First-principles data

amorphous Ti85Te15 oxide was studied in r²SCAN+rVV10 (remark: a learned potential made the glass), where its optical relative permittivity ε_opt equals 5.40 and its total static dielectric constant equals 28.8.
a-SiO₂–Al₂O₃–TiO₂–ZrO₂ (71.4 mol% SiO₂, 9.9 mol% Al₂O₃, 12.1 mol% TiO₂, 6.6 mol% ZrO₂) was studied in r²SCAN+rVV10 (remark: a learned potential made the glass), where its optical relative permittivity ε_opt equals 2.57 and its total static dielectric constant equals 5.73.
a-Ta₂O₅–ZrO₂–Y₂O₃ (30.1 mol% Ta₂O₅, 60.1 mol% ZrO₂, 9.8 mol% Y₂O₃) was studied in r²SCAN+rVV10 (remark: a learned potential made the glass), where its optical relative permittivity ε_opt equals 4.44 and its total static dielectric constant equals 20.6.
a-SnO₂–MgO (71 mol% SnO₂, 29 mol% MgO) was studied in r²SCAN+rVV10 (remark: a learned potential made the glass), where its optical relative permittivity ε_opt equals 3.96 and its total static dielectric constant equals 13.4.
Within r²SCAN+rVV10, a-In₂O₃-ZnO (molar ratio 37.9:62.1) (remark: a learned potential made the glass) is found to have an optical relative permittivity ε_opt of 4.53 and a total static dielectric constant of 15.0.
a-HfO₂–ZrO₂–Al₂O₃–SiO₂ (71.6 mol% HfO₂, 17.9 mol% ZrO₂, 5.3 mol% Al₂O₃, 5.3 mol% SiO₂) was studied in r²SCAN+rVV10 (remark: a learned potential made the glass), where its optical relative permittivity ε_opt equals 4.32 and its total static dielectric constant equals 19.0.
Within r²SCAN+rVV10, a-SiO₂–B₂O₃–La₂O₃–SrO (61.7 mol% SiO₂, 13 mol% B₂O₃, 10.5 mol% La₂O₃, 14.8 mol% SrO) (remark: a learned potential made the glass) is found to have an optical relative permittivity ε_opt of 2.70 and a total static dielectric constant of 8.84.
Within r²SCAN+rVV10, a-Bi₂O₃–BaO (47.1 mol% Bi₂O₃, 52.9 mol% BaO) (remark: a learned potential made the glass) is found to have an optical relative permittivity ε_opt of 4.43 and a total static dielectric constant of 18.8.
a-TiO₂–SiO₂–Ta₂O₅ (49.7 mol% TiO₂, 37.3 mol% SiO₂, 13 mol% Ta₂O₅) was studied in r²SCAN+rVV10 (remark: a learned potential made the glass), where its optical relative permittivity ε_opt equals 3.72 and its total static dielectric constant equals 12.4.
Within r²SCAN+rVV10, amorphous Ti69Nb20Si6La5 oxide (remark: a learned potential made the glass) is found to have an optical relative permittivity ε_opt of 5.03 and a total static dielectric constant of 27.1.
a-SiO₂–P₂O₅–La₂O₃ (87.6 mol% SiO₂, 6.7 mol% P₂O₅, 5.6 mol% La₂O₃) was studied in r²SCAN+rVV10 (remark: a learned potential made the glass), where its optical relative permittivity ε_opt equals 2.32 and its total static dielectric constant equals 5.13.
a-ZnO–SiO₂–Ga₂O₃ (52.3 mol% ZnO, 34.1 mol% SiO₂, 13.6 mol% Ga₂O₃) was studied in r²SCAN+rVV10 (remark: a learned potential made the glass), where its optical relative permittivity ε_opt equals 3.09 and its total static dielectric constant equals 8.66.
Within r²SCAN+rVV10, amorphous La54Hf24Al22 oxynitride with 48% N (remark: a learned potential made the glass) is found to have an optical relative permittivity ε_opt of 5.37 and a total static dielectric constant of 26.3.
a-ZrO₂–BaO (81 mol% ZrO₂, 19 mol% BaO) was studied in r²SCAN+rVV10 (remark: a learned potential made the glass), where its optical relative permittivity ε_opt equals 4.31 and its total static dielectric constant equals 23.4.
a-Ta₂O₅–ZrO₂ (77 mol% Ta₂O₅, 23 mol% ZrO₂) was studied in r²SCAN+rVV10 (remark: a learned potential made the glass), where its optical relative permittivity ε_opt equals 4.26 and its total static dielectric constant equals 19.8.
Within r²SCAN+rVV10, a-Ge₂₈Se₂₀S₅₂ (at.%) (remark: a learned potential made the glass) is found to have an optical relative permittivity ε_opt of 4.87 and a total static dielectric constant of 6.38.